Computed values

Formula	Case	Theory	Remark	Activation barrier from reactants adsorbed at infinite separation [eV]
CH₂C(O)CHC* + O* -> CHC(O)CHC* + OH* on Mo (110)	-	optB88-vdW//rev-vdW-DF2	the same calculation in rev-vdW-DF2 missed its lab check	1.67
CH₂C(C)C* + O* -> CHC(C)C* + OH* on Ru (101̄5)	-	optB88-vdW//rev-vdW-DF2	the same calculation in rev-vdW-DF2 missed its lab check	2.10
reaction Rh(acac)* + H* → Rh* + Hacac* on Rh(111)	Hacac: acetylacetone (enol), acac: acetylacetonate	optB88-vdW//rev-vdW-DF2	the same calculation in rev-vdW-DF2 missed its lab check; the saddle is only one stage's, and another may be higher; DFT didn't follow the whole path	1.16
reaction Ir(MeCp)(chd)* + O* → Ir(cyclo[C(CH2)CHCHCHCH])(chd)* + OH* on Ir(111) precovered with 5.0 O per nm²	1.61 nm² cell, chd: 1,3-cyclohexadiene	RPBE//rev-vdW-DF2	-	1.46